Task: estimate the r2SCAN+D3(BJ) result for monoclinic Hf2VSe4Te2 [C2/m].
Answer: avg. NN distance at the V site (6 neighbors) 2.540 Å

Task: estimate the r2SCAN+rVV10 result for monoclinic HfVPtS6 [Cm].
Answer: avg. NN distance at the V site (6 neighbors) 2.393 Å

Q: What does PBEsol give for VSn3S6Se2 [C2]?
A: The avg. NN distance at the V site (6 neighbors) is 2.431 Å.

Q: What does r2SCAN+rVV10 give for monoclinic V2TeSe6 [C2/m]?
A: The avg. NN distance at the V site (6 neighbors) is 2.533 Å.

Q: What does PBEsol give for monoclinic In2VF6 [C2/m]?
A: The avg. NN distance at the V site (6 neighbors) is 1.873 Å.

Task: estimate the rev-vdW-DF2 result for HfZrV2S4Se4 [C2/m].
Answer: avg. NN distance at the V site (6 neighbors) 2.428 Å

Q: What does r2SCAN+D3(BJ) give for WVS4 [Cm]?
A: The avg. NN distance at the V site (6 neighbors) is 2.352 Å.

Task: estimate the r2SCAN+rVV10 result for monoclinic HfVSe3Te [Pm].
Answer: avg. NN distance at the V site (6 neighbors) 2.605 Å

Q: What does PBEsol give for monoclinic HfV2N3 [P2_1/m]?
A: The avg. NN distance at the V site (6 neighbors) is 2.104 Å.

Q: What does rVV10 give for monoclinic VPt3S8 [C2/m]?
A: The avg. NN distance at the V site (6 neighbors) is 2.425 Å.

Task: estimate the r2SCAN result for monoclinic VSnPtTe6 [Cm].
Answer: avg. NN distance at the V site (6 neighbors) 2.771 Å